InAl4N2Sb3 (R3m, rhombohedral)
functional: PET-OMat-S (machine-learned potential)
formation enthalpy: -0.02 eV per atom

BaHfV2O8 (P-3m1, trigonal)
functional: DFT (PBEsol)
direction-averaged optical dielectric constant: 3.928
directionally averaged long-wavelength refractive index: 1.982
linear birefringence (e-ray index minus o-ray index): -0.089
min. optical phonon freq. at Γ (imag. as negative): -25.68 cm⁻¹

Ba5Ta4O15 (P-3m1), +0.8% uniaxial strain along [1-100]
functional: DFT (PBEsol)
min. optical phonon freq. at Γ (imag. as negative): 61.37 cm⁻¹

Mg3HgO4 (P3m1, trigonal)
functional: PET-OMAD-S (machine-learned potential)
remark: without LO-TO splitting
highest-frequency Γ mode without LO–TO splitting: 632 cm⁻¹